Q: What does SevenNet-0 (machine-learned potential) give for CuNi5(1 1 0) (P4/mmm, #123) (6.9 Å film)?
A: The γ_surf is 1.78 J/m^2.

Q: What does PBEsol give for the (010) surface of Co2Hf3Ge4 (C2/m) (4.0 Å film)?
A: The γ_surf is 1.69 J/m^2.

Task: estimate the BEEF-vdW result for In5Ir2(0 0 1) (C2/c, #15) (11.4 Å film) (remark: doubtful: it includes the strain energy of another functional's geometry).
Answer: γ_surf 1.04 J/m^2

Q: What does r²SCAN+rVV10 give for the (010) surface of Mg2Cd3Se2Te3 (Imm2) (6.7 Å film) (remark: doubtful: it includes the strain energy of another functional's geometry)?
A: The γ_surf is 0.46 J/m^2.

Q: What does PBEsol give for ordered Ta0.125Nb0.875(1 0 0) (I4/mmm, #139) (11.6 Å film)?
A: The γ_surf is 2.36 J/m^2.

Task: estimate the r2SCAN result for the (0001) surface of Pd3In (P63/mmc) (6.8 Å film).
Answer: γ_surf 1.32 J/m^2

Task: estimate the PBEsol+SOC result for AlCuCe(10-10) (P-62m, #189) (5.9 Å film).
Answer: γ_surf 1.46 J/m^2

Q: What does HISS give for the (001) surface of Ti8In (I4/mmm) (5.9 Å film) (remark: doubtful: it includes the strain energy of another functional's geometry)?
A: The γ_surf is 1.88 J/m^2.

Q: What does r2SCAN give for the (010) surface of CoNi5 (Cmmm) (10.4 Å film)?
A: The γ_surf is 2.50 J/m^2.

Task: estimate the r²SCAN+D3(BJ) result for L12 Rh3Ta(1 1 1) (17.8 Å film).
Answer: γ_surf 3.17 J/m^2

Q: What does PBEsol give for W6Ta(10-10) (R-3, #148) (10.3 Å film)?
A: The γ_surf is 3.74 J/m^2.

Q: What does r2SCAN give for CuScBaSe3(0 1 0) (P2_1/m, #11) (6.0 Å film)?
A: The γ_surf is 0.70 J/m^2.

Q: What does HSE06 give for CuUPO(1 0 0) (P4/nmm, #129) (7.4 Å film) (remark: doubtful: it includes the strain energy of another functional's geometry)?
A: The γ_surf is 1.39 J/m^2.

Q: What does LDA give for Mo2V(0 1 0) (Cmcm, #63) (6.5 Å film) (remark: doubtful: it includes the strain energy of another functional's geometry)?
A: The γ_surf is 3.42 J/m^2.

Q: What does HSE06 give for the (10-10) surface of WNi2 (P6/mmm) (7.0 Å film) (remark: doubtful: it includes the strain energy of another functional's geometry)?
A: The γ_surf is 2.80 J/m^2.

Task: estimate the r2SCAN result for CoScC2(1 0 0) (P4/nmm, #129) (11.6 Å film).
Answer: γ_surf 2.38 J/m^2

Q: What does HSE06 give for ordered Mg0.8Zn0.2In(1 1 0) (P4/mmm, #123) (4.5 Å film) (remark: doubtful: it includes the strain energy of another functional's geometry)?
A: The γ_surf is 0.63 J/m^2.

Q: What does r2SCAN give for PtRhScY(1 1 0) (P4mm, #99) (11.7 Å film)?
A: The γ_surf is 1.27 J/m^2.

Q: What does PET-MAD-S 1.6 (machine-learned potential) give for RhBa2(11-20) (P-3m1, #164) (8.8 Å film)?
A: The γ_surf is 0.40 J/m^2.

Q: What does LDA give for the (11-20) surface of NaCrSe2 (R3m) (7.4 Å film) (remark: doubtful: it includes the strain energy of another functional's geometry)?
A: The γ_surf is 0.81 J/m^2.

Task: estimate the PBEsol result for Ni3Co8Fe(10-10) (P-31m, #162) (3.7 Å film).
Answer: γ_surf 2.88 J/m^2

Task: estimate the PBEsol result for the (11-20) surface of BaMgAuAg (R3m) (9.5 Å film).
Answer: γ_surf 0.72 J/m^2

Task: estimate the r²SCAN+SOC result for AgPd2Sb(1 1 0) (Fm-3m, #225) (9.1 Å film).
Answer: γ_surf 0.79 J/m^2

Task: estimate the optB86b-vdW result for the (100) surface of LaPdNiGe2 (P4/nmm) (6.3 Å film) (remark: doubtful: it includes the strain energy of another functional's geometry).
Answer: γ_surf 1.45 J/m^2